Formula & Space group & Functional & Remark & Result \\
\hline
rock salt-structured NaCl(001) covered by Au(001) & - & r2SCAN+rVV10 & this method failed a lab check: a work of adhesion's change between two substrates & W_sep 0.440 J m-2; work of adhesion (capped at twice the metal surface energy) 0.444 J m-2; contact angle θ 133 deg \\
Pnma PtGe(001) on R-3m KLaO2(10-14) & - & r2SCAN+rVV10 & this method failed a lab check: work of separation & W_sep 1.05 J m-2 \\
PbAl2O4 & Ama2 & r2SCAN meta-GGA & - & in-plane strain for the best simple epitaxial match to the silicon (111) substrate 21.2 % \\
orthorhombic PtSi(011) on hexagonal BaAg5(0001), fit 3 & - & r2SCAN+rVV10 & - & W_sep 2.09 J m-2; shortest nearest-neighbour distance across the interface 2.53 Å; Φ(film) − Φ(substrate) 2.02 eV \\
monoclinic Ta2O5(100) on cubic ZnAl2O4(111) & - & r2SCAN+rVV10 & - & shortest nearest-neighbour distance across the interface 1.81 Å \\
cubic Nb(110) on cubic Cu(100), fit 2 & - & r2SCAN+rVV10 & - & W_sep 3.71 J m-2; shortest nearest-neighbour distance across the interface 2.55 Å; Φ(film) − Φ(substrate) 0.0742 eV \\
orthorhombic Hf3AlN(001) on trigonal CaMg2Bi2(0001) & - & r2SCAN+rVV10 & this method failed a lab check: work of separation & W_sep 1.42 J m-2 \\
cubic BaO(100) on rhombohedral NaYS2(10-14) & - & r2SCAN+rVV10 & - & W_sep 1.14 J m-2; shortest nearest-neighbour distance across the interface 2.23 Å; interfacial dipole shift -2.77 eV \\
fluorite-structured CaF2(111) covered by Ni(001) & - & r2SCAN+rVV10 with HSE06 band edges & - & electron injection barrier 3.69 eV \\
tetragonal SnO2(100)/cubic Si(110) heterointerface, fit 2 & - & r2SCAN+rVV10 with HSE06 band edges & - & Ev(film) - Ev(substrate) -2.96 eV; Ec(film) - Ec(substrate) -1.22 eV \\
cubic SrMg(110) on cubic Ni3Ge(110) & - & r2SCAN+rVV10 & - & W_sep 2.91 J m-2; shortest nearest-neighbour distance across the interface 2.62 Å; Φ(film) − Φ(substrate) -1.57 eV \\
N-terminated antiperovskite-structured Ti3AlN(001) covered by W(110) & - & r2SCAN+rVV10 & - & W_sep 3.96 J m-2; work of adhesion (capped at twice the metal surface energy) 3.96 J m-2; contact angle θ 89.3 deg; interface distance d_int 2.18 Å \\
orthorhombic ScAlN2(110) [wurtzite (10-10)]/cubic HgF2(110) heterointerface, fit 2 & - & r2SCAN+rVV10 with HSE06 band edges & - & Ev(film) - Ev(substrate) 1.75 eV; Ec(film) - Ec(substrate) 3.47 eV \\
tetragonal MnF2(110) on monoclinic HgCdO2(100) & - & r2SCAN+rVV10 & - & W_sep 0.614 J m-2; shortest nearest-neighbour distance across the interface 2.08 Å; interfacial dipole shift 0.315 eV \\
cubic NdHg(100) on cubic ZnGa2O4(100) & - & r2SCAN+rVV10 & - & shortest nearest-neighbour distance across the interface 2.21 Å \\
Ibam SiS2(010) on C2/m As2Te3(001) & - & r2SCAN+rVV10 & - & W_sep 0.211 J m-2; shortest nearest-neighbour distance across the interface 3.46 Å; interfacial dipole shift -0.118 eV \\
cubic Nb3Pt(100) on cubic ScB12(100) & - & r2SCAN+rVV10 & - & W_sep 5.46 J m-2; shortest nearest-neighbour distance across the interface 2.15 Å; Φ(film) − Φ(substrate) -0.656 eV \\
tetragonal Pd4S(100) deposited on cubic CaO(100) & - & r2SCAN+rVV10 with HSE06 band edges & this method failed a lab check: a barrier's change between two metals on one substrate & electron injection barrier 2.94 eV; hole injection barrier 2.37 eV \\
trigonal BaSb2O6(10-11)/cubic CaF2(110) heterointerface & - & r2SCAN+rVV10 with HSE06 band edges & - & Ev(film) - Ev(substrate) 1.68 eV; Ec(film) - Ec(substrate) -2.95 eV \\
Sr2PdSn6 & Cmce & r2SCAN meta-GGA & - & net magnetization 0.00 μ_B/atom \\
film of Sb on CdS(10-10) & - & r2SCAN meta-GGA & - & energy per unit interface area 0.732 J m-2 \\
(33-1)-oriented MgBe2Te3 surface & Cc & r2SCAN meta-GGA & - & surface formation energy 0.38 J m-2 \\
ZrNCl on Mo0.75W0.25S2 & - & r2SCAN+rVV10 & - & Eb 14.8 meV/Å²; vertical distance between the layers 3.36 Å; dipole-induced potential step at the interface -0.0754 eV \\
Fm-3m Au(111) on Fm-3m InTe(111) & - & r2SCAN+rVV10 & - & W_sep 1.57 J m-2; shortest nearest-neighbour distance across the interface 2.64 Å; Φ(film) − Φ(substrate) 1.05 eV \\
trigonal Nd2O2S(01-11) on orthorhombic BaH2(100) & - & r2SCAN+rVV10 & - & W_sep 1.16 J m-2; shortest nearest-neighbour distance across the interface 2.36 Å; interfacial dipole shift -0.158 eV \\
cubic HfW2(111) on rhombohedral CsICl2(01-12) & - & r2SCAN+rVV10 & - & shortest nearest-neighbour distance across the interface 2.50 Å; interfacial dipole shift -1.97 eV \\
P21/m TiS3(001) on P42/mnm SnO2(110), fit 2 & - & r2SCAN+rVV10 with HSE06 band edges & - & Ev(film) - Ev(substrate) 2.99 eV; Ec(film) - Ec(substrate) 1.23 eV \\
Bi(0001)/1L PtSe2 & - & r2SCAN+rVV10 & - & ideal work of separation (unrelaxed) 0.319 J m-2; vertical distance between the monolayer and the surface 3.11 Å; work function Φ of the contact 3.98 eV; vacuum-level shift ΔE_vac upon sheet adsorption 0.536 eV \\
a-Al2O3 covered by Pt3V & - & r2SCAN with HSE06 band edges & a learned potential made the glass; doubtful & hole injection barrier 3.54 eV \\
GaAs/GaAs0.625P0.375 heterojunction on a (001) GaAs0.625P0.375 substrate & - & HSE06 + spin-orbit coupling & - & Ec(second layer) - Ec(first layer) 0.202 eV; Ev(first layer) - Ev(second layer) 0.229 eV; calculated energy gap of the first layer 1.39 eV; calculated energy gap of the second layer 1.82 eV \\
cubic BaSnO3(100) on cubic Ge(110), fit 4 & - & r2SCAN+rVV10 & - & W_sep 1.33 J m-2; shortest nearest-neighbour distance across the interface 1.81 Å; interfacial dipole shift -0.837 eV \\
orthorhombic BiInO3(010)/tetragonal CuAlTe2(110) heterointerface & - & r2SCAN+rVV10 with HSE06 band edges & - & Ev(film) - Ev(substrate) -1.98 eV; Ec(film) - Ec(substrate) -0.252 eV \\